DFT results

ordered Al0.25In0.5Ga0.25As (space group No. 111) / PET-OMAD-S+D3(BJ) (machine-learned potential) / cell volume per atom: 24.6 Å3/atom
ordered In0.5Ga0.5Sb0.875As0.125 (space group No. 6) / PET-MAD-S 1.6 (machine-learned potential) / cell volume per atom: 31.2 Å3/atom
ZrTiSe2S2 (space group P3m1), P substituting for S (site 3 of 4), 1 in 12 / PBE+D3(BJ) / a: 3.556 Å / cell length c: 22.85 Å / avg. dopant–NN distance (3 neighbors): 2.575 Å / atomic volume change ΔΩ/Ω_0: -1.269 %
Ba3MgZn2B3O9F3 (space group No. 146) / vdW-DF-cx (remark: doubtful: it includes the strain energy of another functional's geometry) / ΔE_mix vs. P-6 BaZnBO3F and P-6 BaMgBO3F: -1.076 meV/atom
AlVC2 (space group R3m), (11-20) surface, 8.1 Å film / DFT (LDA) / ionization energy: 4.79 eV
In2GeSiO7 (space group Cm), neutral O vacancy (site 2 of 5), 33-atom cell, from the pure elements / RPBE (remark: doubtful: it includes the strain energy of another functional's geometry) / formation energy E_f: 2.44 eV
Hf3GeO8 (space group C2/m) / DFT-PBE / a: 9.511 Å / b: 6.351 Å / cell length c: 4.803 Å / ρ: 8.426 g/cc / ⟨d_NN⟩: 2.000 Å / angle between the a and c axes of the conventional cell: 90.17 deg
CsCl-type AlPd / DFT-PBE / electronic density of states near the Fermi level (within about 0.2 eV): 0.314 states/eV per atom